First-principles data

Formula & Symmetry & System & Functional & Remark & Result \\
\hline
InAg$_{2}$Y$_{3}$ & P4/mmm & (1 1 0) surface plane, 10.2 Å slab & r2SCAN+SOC & doubtful: it includes the strain energy of another functional's geometry & surface energy 1.05 J/m2 \\
NiCu$_{4}$Si$_{2}$S$_{7}$ & P1 & - & HSEsol & - & largest spin moment on one atom 1.427 μB \\
MoTiGe$_{4}$ & F222 & - & r2SCAN+SOC & - & density of states within about 0.2 eV of the Fermi level 0.417 states/eV per atom \\
ordered Mg$_{0.4}$Cd$_{0.4}$Zn$_{0.2}$S & Cm & (0 1 0) surface plane, 4.0 Å slab & HSE06 & - & calculated smallest direct gap 3.826 eV \\
Ti$_{5}$TaC$_{4}$Si$_{2}$ & P$\bar{3}$m1 & $\mathrm{Hf_{Ti}}$ (site 1 of 3), 1 of 20 replaced & HSE06 & doubtful: it includes the strain energy of another functional's geometry & substitution energy 0.32 eV \\
Sn$_{5}$Mg$_{2}$ & P4/mbm & $\mathrm{Pb_{Sn}}$ (site 1 of 2), 10% Pb substitution & r²SCAN & - & lattice constant a 10.50 Å; lattice constant c 3.285 Å; change in volume per atom 1.682 % \\
Ca4AuAg2 & R-3m & - & HSE06 & - & density of states within about 0.4 eV of the Fermi level 0.584 states/eV per atom \\
YBa$_{2}$O$_{3}$F & P4/nmm & (1 0 0) surface plane, 8.7 Å slab & HSE06 & - & electron affinity 0.82 eV \\
ordered Na$_{0.25}$Li$_{0.75}$AuBr$_{2}$ & R$\bar{3}$m & - & PBEsol+D3 & doubtful: it relaxed to a cell whose proportions differ from the given one's by over 8% & volume 24.1 Å³/atom \\
CaSb$_{2}$F$_{12}$ & C2 & 2D sheet, number of layers: 2 & r2SCAN+D3(BJ) & - & electron affinity 5.39 eV \\
Ag$_{3}$LiCl$_{4}$ & I$\bar{4}$2m & (1 0 0) surface plane, 14.5 Å slab & WC & - & electron affinity 5.20 eV \\
Cu$_{6}$BaAs$_{2}$ & P4/mmm & $\mathrm{Ge_{As}}$, 1 of 8 replaced & r²SCAN & - & substitution energy 0.88 eV \\
VHfSe$_{4}$ & P2$_{1}$/m & 2D sheet, number of layers: 1 & rVV10 & - & work function 5.58 eV \\
InZnAuBa & R3m & (11$\bar{2}$0) surface plane, 11.4 Å slab & HSE06 & - & calculated band gap 0.00 eV \\
Pb7Se4Te3 & Immm & neutral Te interstitial, 28-atom cell, from the pure elements & PBEsol & doubtful: the cell, or its vacuum, may be too small for this result & formation energy 1.97 eV \\
UAu2 & P6/mmm & (10-10) surface, 8.3 Å film & GAM & not the ground state & calculated band gap 0.00 eV \\
AgYS$_{2}$ & P2$_{1}$2$_{1}$2$_{1}$ & $\mathrm{I_{S}}$ (site 2 of 2), 1 of 16 replaced & PBEsol & - & lattice constant a 4.021 Å; lattice constant b 6.490 Å; lattice constant c 13.21 Å; mean distance from the doped site to its 5 nearest neighbours 3.133 Å; change in volume per atom 1.582 % \\
AlCuF$_{6}$ & R$\bar{3}$ & - & SevenNet-l3i5 (machine-learned potential) & - & formation energy -2.43 eV/atom \\
ordered Ta$_{0.5}$Nb$_{0.5}$SiP & P4mm & $\mathrm{C_{P}}$ (next to 4 Nb, 4 P and 1 Ta), 1 of 16 replaced & PBEsol & - & substitution energy 3.41 eV \\
Sn$_{6}$PtFeSr$_{2}$ & Amm2 & - & SevenNet-0 (machine-learned potential) & - & volume 26.2 Å³/atom \\
PtSnO$_{4}$ & - & 2D sheet & HSEsol & - & ionization potential 8.62 eV \\
AlCdSbSe & R3m & (11$\bar{2}$0) surface plane, 19.5 Å slab & HSE06 & - & surface energy 0.44 J/m2 \\
Nb2TaMo3W3 & Cm & - & r²SCAN & - & formation energy -0.09 eV/atom \\
β-cobalt pyroarsenate & C2/m & (1 1 0) surface plane, 14.9 Å slab & PBEsol & doubtful: the cells may differ in a second way, such as a distortion that only some of them made, so their differences needn't come from the stated change & ionization potential 5.37 eV \\
Pt$_{3}$PdCr & Cm & - & PBEsol & - & volume 14.3 Å³/atom \\
Sc6Ge2PTe3 & C2/m & (010) surface, 17.7 Å film & r2SCAN+D3(BJ)-ATM+SOC & - & density of states within about 0.2 eV of the Fermi level 0.351 states/eV per atom \\
ZnCaSiGeN$_{4}$ & I$\bar{4}$ & - & MACE-MPA-0 (machine-learned potential) & - & bulk modulus 151 GPa \\
Al$_{4}$Ru$_{5}$Ta & P4/mmm & - & PBEsol & - & density of states within about 0.4 eV of the Fermi level 0.556 states/eV per atom \\
ordered MgS$_{0.75}$Te$_{0.25}$ & P$\bar{4}$m2 & - & PBEsol & - & onset of strong absorption (10 per μm) 3.903 eV; reflectance at 589 nm 17.25 %; refractive index at 589 nm 2.421; extinction coefficient at 589 nm 0.025; refractive index at 193 nm 2.187; extinction coefficient at 193 nm 1.923 \\
ordered Hf$_{0.5}$Ti$_{0.5}$Ni & R$\bar{3}$m & (11$\bar{2}$0) surface plane, 8.3 Å slab & LDA & - & density of states within about 0.2 eV of the Fermi level 1.029 states/eV per atom \\
NbMo$_{2}$TiSe$_{8}$ & Pmm2 & - & PBEsol & - & density of states within about 0.4 eV of the Fermi level 0.601 states/eV per atom \\
AgSr$_{2}$SbO$_{6}$ & I4/m & - & LAK & - & volume 13.8 Å³/atom \\